First-principles data

Within HSE06+D3(BJ), an O dangling bond (backed by three Hf) near the interface of amorphous HfO2 on monolayer MoS2 (1.5 Å into the amorphous HfO2 from interface 2) (remark: one site in one model; a metastable level; this method missed its lab check) is found to have an energy separation from the monolayer MoS₂ VBM up to the (0/-1) transition level of 0.37 eV, a transition level below conduction band of monolayer MoS2 (0/-1) of 1.75 eV, an E(0/-1) − EV, with EV of amorphous HfO₂ of 1.27 eV and a CTL (0/-1) depth below the a-HfO₂ CBM of 4.28 eV.